Calculated properties

At the r²SCAN+rVV10 level, C11H13Br2N3Ni (P-1) shows a theoretical E$_{g}$ (direct) of 1.97 eV. At the DFT-HSE06 level, RaAg2GeSe4 (I222) shows a theoretical E$_{g}$ (direct) of 1.10 eV, a theoretical band-gap energy (incl. SOC) of 1.10 eV and a theoretical lowest direct bandgap including spin-orbit interaction of 1.10 eV. At the DFT-HSE06 level, ZrY$_{2}$Cs$_{2}$Se$_{6}$ (C2/m, #12) shows a theoretical E$_{g}$ (direct) of 2.74 eV, a theoretical band-gap energy (incl. SOC) of 2.07 eV and a theoretical lowest direct bandgap including spin-orbit interaction of 2.64 eV. According to DFT-HSE06, NiEuIO$_{6}$ (P312, #149) has a theoretical E$_{g}$ (direct) of 1.88 eV. According to DFT-r2SCAN, RbK2O(NO2) (I4cm) has a theoretical E$_{g}$ (direct) of 0.26 eV. At the DFT-HSE06 level, AuBr (P42/ncm) shows a theoretical E$_{g}$ (direct) of 2.53 eV, a theoretical band-gap energy (incl. SOC) of 2.46 eV and a theoretical lowest direct bandgap including spin-orbit interaction of 2.46 eV. At the r²SCAN+rVV10 level, CsH$_{2}$ICl$_{8}$ (P$\bar{1}$, #2) shows a theoretical E$_{g}$ (direct) of 2.55 eV and a theoretical band-gap energy (incl. SOC) of 2.28 eV. According to DFT-HSE06, VCaK$_{2}$Cl$_{6}$ (Fm$\bar{3}$m, #225) has a theoretical E$_{g}$ (direct) of 4.27 eV. At the DFT-HSE06 level, TlFeCrS3 (P21/m) shows a theoretical E$_{g}$ (direct) of 0.22 eV. At the DFT-HSE06 level, Cs3La2DyTe6 (C2/m) (remark: 4f levels left out) shows a theoretical E$_{g}$ (direct) of 2.53 eV, a theoretical band-gap energy (incl. SOC) of 1.84 eV and a theoretical lowest direct bandgap including spin-orbit interaction of 2.42 eV. At the DFT-HSE06 level, Er$_{2}$TbTl$_{3}$Te$_{6}$ (C2/m, #12) (remark: 4f levels left out) shows a theoretical E$_{g}$ (direct) of 1.55 eV, a theoretical band-gap energy (incl. SOC) of 0.83 eV and a theoretical lowest direct bandgap including spin-orbit interaction of 1.30 eV. According to DFT-HSE06, InYFr$_{2}$Cl$_{6}$ (Fm$\bar{3}$m, #225) has a theoretical E$_{g}$ (direct) of 4.00 eV, a theoretical band-gap energy (incl. SOC) of 3.98 eV and a theoretical lowest direct bandgap including spin-orbit interaction of 3.98 eV.